Simulation summary

With r²SCAN+U, we obtain for K2CoO3 [Cmcm] a calculated least direct gap of 1.86 eV.

With HSE06, we obtain for Mg6Bi3Sb [R-3] a calculated least direct gap of 0.93 eV.

With HSE06, we obtain for AgSnBr3 [R3c] a calculated least direct gap of 3.21 eV.

Calculations on Hf2S5 [P21/m] with r²SCAN+rVV10 yield a calculated least direct gap of 1.38 eV.

With HSE06, we obtain for Ba2IrO5 [Pnma] a calculated least direct gap of 2.08 eV and a calculated band gap with spin-orbit coupling of 1.81 eV.

Calculations on Rb3Na2SiP3 [Ibam] with LAK yield a calculated least direct gap of 1.51 eV and a calculated band gap with spin-orbit coupling of 1.44 eV.

Calculations on 3R-ZrCl2 [R3m] with HSE06 yield a calculated least direct gap of 2.06 eV.

With HSE06, we obtain for TlMg2OsO6 [R3] a calculated least direct gap of 2.27 eV, a density of 7.92 g/cm³ and an energy above competing phases of 21 meV/atom.

Calculations on Ba2ZnO3 [C2/c] with HSE06 yield a calculated least direct gap of 4.42 eV.

With HSE06, we obtain for Li4CaSeI4 [I4/mmm] a calculated least direct gap of 3.94 eV and a calculated band gap with spin-orbit coupling of 3.73 eV.

Calculations on LiReO4 [I-43m] with HSE06 yield a calculated least direct gap of 6.00 eV.

With r²SCAN+rVV10, we obtain for PAt3O4 [P2/c] a calculated least direct gap of 0.60 eV.